Computed values

Compound & Symmetry & Functional & Result \\
\hline
Pd2Te3 & R-3c, No. 167 & r2SCAN+rVV10 & electric field gradient Vzz at Pd 0.44 ×10²¹ V/m²; EFG asymmetry parameter η at the Pd site 0.00; Pd quadrupolar coupling constant CQ (absolute value) 7.08 MHz; max. NQR freq. (Pd) 2.12 MHz; electric field gradient Vzz at Te -28.1 ×10²¹ V/m²; EFG asymmetry parameter η at the Te site 0.11 \\
La2RhGe & Amm2 & DFT-r2SCAN & formation enthalpy -0.85 eV/atom \\
cesium tetrabromoaluminate & Pnma, No. 62 & r2SCAN+rVV10 & average Bader volume of Cs 40.2 Å3; average Bader volume of Al 5.2 Å3; average Bader volume of Br 43.1 Å3 \\
MnFe2(PO4)2·2H2O & P-1, No. 2 & r2SCAN+U & valence-band hole effective mass at an angle of 8° to a 23 mₑ \\